Calculated properties

Crystal, Case, Functional, Remark, "Closest Ru···H contact, Ru of the molecule to H of an inhibitor [Å]", Vertical distance of the precursor's Ru above the undisturbed layer's highest heavy atom [Å], net Bader charge on the adsorbed molecule [e]
bare TiN(100), "bis(ethylcyclopentadienyl)ruthenium adsorbed on a full inhibitor layer of acetylacetone (enol) (bound by Hacac → C5H7O2* + ½ H2; 3.4 per nm²), less one molecule per cell,, 1.78 nm² cell", r2SCAN+rVV10, its electronic state is in doubt, 3.08, 3.3, 0.01